Compound, Case, Method, Remark, Result
"hydroxylated monoclinic HfO2(-111), with 2.3 terminal OH and 2.3 bridging OH per nm²", "surface Hf atom (bonded to 6 O, and to Cl of the adsorbate; 1.8 Å below the adsorbate-free surface's top heavy atom) beside the adsorbed product of the step O-HfCl3* + H2O → O-HfCl2(OH)* + HCl (earlier: HfCl4 binds at O-H and loses Cl as HCl), coverage 0.76 per nm²", PBEsol ΔSCF on r2SCAN+rVV10 geometries, "its lab check passed, but had no case like this; the product may have lower forms; less sure for a transition metal in a compound", core-level Hf 4f7/2 binding-energy shift (relative to the substrate's own line) 0.18 eV
a-SiO2 with F coverage of 4.1 nm⁻², "Hf atom (in C4H12HfO4; bonded to 4 O, and to O of the surface) of reacted Hf(OMe)4 (split into C3H9HfO3 (on O) and CH3O (on Si)), coverage 0.69 per nm²", r2SCAN ΔSCF on r2SCAN+rVV10 geometries, "not checked against measurements; one small patch, and a learned potential made the glass; the surface is metastable, as it has a lower form; other products may be lower; less sure for a transition metal in a compound", core-level Hf 4f7/2 binding-energy shift (relative to Hf bonded to 4 O in gaseous Hf(OMe)4) 0.46 eV; initial-state part of the Hf 4f7/2 shift (relative to Hf bonded to 4 O in gaseous Hf(OMe)4) 1.09 eV; final-state (screening) part of the Hf 4f7/2 shift (relative to Hf bonded to 4 O in gaseous Hf(OMe)4) -0.63 eV